First-principles data

DFT-r2SCAN run on intermetallic CoNiZn2 (space group P4/mmm) finished: cobalt 3d occupation number per atom = 8.0, cobalt 3d band centre (filled states only, Fermi level at zero) = -1.83 eV, nickel 3d occupation number per atom = 9.1, nickel 3d band centre (filled states only, Fermi level at zero) = -1.61 eV, zinc 3d occupation number per atom = 10, zinc 3d band centre (filled states only, Fermi level at zero) = -7.24 eV
DFT-r2SCAN run on intermetallic V2Fe3 (space group I4/mmm) finished: cell volume per atom = 12 Å3/atom
DFT-HSE06 run on Yb3H8 (ytterbium hydride) (space group P-31m) finished: size of the largest magnetic moment inside any ytterbium atomic sphere = 0.97 μB
r2SCAN shifted to the HSE06 gap run on Ba2O5Po (space group C2/c) finished: direct absorption onset at α = 1 μm⁻¹ = 2.95 eV, calculated optical absorption onset relative to Eg = 0.22 eV, direct absorption onset at α = 10 μm⁻¹ = 3.51 eV, linear absorption coefficient (direct transitions, 589 nm) = 0.00 per μm, η_max of an ideal 0.5 μm thick solar cell (direct transitions only) = 5.0 %
r2SCAN+rVV10 run on S (space group P2_12_12_1) finished: sulfur 3p occupation number per atom = 4.1, occupied S 3p band center relative to the valence band maximum = -3.78 eV
DFT-r2SCAN run on CaYRh2In4 (space group Amm2) finished: stiffness matrix element C11 = 104 GPa, stiffness matrix element C12 = 89.4 GPa, stiffness matrix element C13 = 64.2 GPa, stiffness matrix element C22 = 116 GPa, stiffness matrix element C23 = 63.9 GPa, stiffness matrix element C33 = 111 GPa
DFT-r2SCAN run on Sr2RuZnN (strontium ruthenium zinc nitride) (space group P4/mmm) finished: Sr 4d contribution to N(EF) in states per eV per Sr atom = 0.51, Ru 4d contribution to N(EF) in states per eV per Ru atom = 0.55, Zn 3d contribution to N(EF) in states per eV per Zn atom = 0.004, N 2p contribution to N(EF) in states per eV per N atom = 0.16
DFT-r2SCAN run on CrNiRhPt (space group Pmmm) finished: magnetisation μ0M = 0.32 T, spin polarization at EF = 79 %